formula & space group & system & functional & remark & result \\
\hline
unsupported (111) nanosheet comprising 5 cationic layers of c-HfO$_{2}$ (Fm-3m) & - & bare, held to its symmetry & one-shot HSE06 on r²SCAN+rVV10 orbitals and geometries & not checked against measurements; keeps its phase only while its symmetry is held & surface energy σ (mean of both faces) 0.98 J/m²; ΔE vs. bulk monoclinic (P21/c) 507.4 meV per cation \\
free-standing (110) slab of tetragonal (P42/nmc) Hf$_{0.5}$Zr$_{0.5}$O$_{2}$ with 12 cation layers & - & indexed on a 3.6 × 3.6 × 5.2 Å cell, Hf and Zr in alternate planes, bare & one-shot HSE06 on r²SCAN+rVV10 orbitals and geometries & not checked against measurements; it may have no barrier to the lower form; only metastable & surface energy σ (mean of both faces) 1.53 J/m²; ΔE vs. bulk monoclinic (P21/c) 334.1 meV per cation \\
VAl$_{3}$ & No. 139 & (211)-oriented surface, outer planes as cut: V/Al/Al/Al at depths of 0.0/0.4/0.8/1.2 Å, axes: 3.8 × 3.8 × 8.3 Å & optB88-vdW//rev-vdW-DF2 & not checked against measurements & surface energy σ (at mid-range chemical potentials) 2.28 J/m² \\
HfSi & Pnma & (111) surface, outer planes as cut: Si/Hf/Si/Hf at depths of 0.0/0.7/0.8/1.1 Å, axes: 6.9 × 3.8 × 5.2 Å & r²SCAN+rVV10//rev-vdW-DF2 & not checked against measurements & surface energy σ 2.16 J/m² \\
slab model of the monoclinic ZrO$_{2}$ (110) surface (P21/c, free-standing, 8 cation layers) & - & with 3 NH3 taken up on each face per 39 Å² cell & r²SCAN+rVV10 & not checked against measurements & surface energy σ (mean of both faces, relative to the crystal and free NH3 at 0 K) 0.34 J/m²; E − E$_{ref}$ (ref.: bulk monoclinic P21/c with isolated NH$_{3}$ at 0 K) 101.5 meV per cation; reaction energy per NH$_{3}$ taken up by the bare film (negative if exothermic) -1.102 eV \\
substrate-free TiO$_{2}$ film (tetragonal rutile, P42/mnm) with (100) orientation and 6 layers of cations & - & 2×2 cell, with 1 H2O taken up on each face per 54 Å² cell & r²SCAN+rVV10 & this method missed its lab check & surface energy σ (mean of both faces, relative to the crystal and free H2O at 0 K) 0.77 J/m²; reaction energy per H$_{2}$O taken up by the bare film (negative if exothermic) -1.317 eV \\
Al$_{3}$Ti & No. 139 & (103)-oriented surface, outer planes as cut: Ti/Al/Al/Al at depths of 0.0/0.6/1.1/1.7 Å, axes: 3.8 × 3.8 × 8.6 Å & rev-vdW-DF2 & not checked against measurements & surface energy σ (at mid-range chemical potentials) 2.63 J/m²; surface energy σ (Al-poor limit) 2.50 J/m²; surface energy σ (Al-rich limit) 2.76 J/m² \\